First-principles data

With B3LYP-D4/C-PCM with no outer waters, we obtain for [NiI(H$_{2}$O)$_{5}$]+ in water (octahedral, spin multiplicity 3) a bond distance R(Ni–I) of 2.752 angstrom, a shortest Ni–O(water) distance of 2.094 angstrom and a largest Ni–O$_{w}$ bond distance of 2.113 angstrom.